| Formula | Symmetry | System | Functional | m_e* [mₑ] |
|---|---|---|---|---|
| Zr3GeO8 | Pmmm | under uniaxial strain of +2% in the [010] direction | r2SCAN meta-GGA | 0.38 |
| SnCdO2 | P4mm | - | r2SCAN+rVV10 | 0.37 |